First-principles data

Q: What does PBEsol on HSE06 geometries give for the O_i-Si_La associate in hexagonal lanthanum oxide (charge 0, spin 1/2, about C1 symmetry) (remark: this charge is never the stable one)?
A: The spin population summed over all La atoms is 0.01 electrons, the spin population summed over all O atoms is 0.99 electrons and the spin population summed over all Si atoms is 0.00 electrons.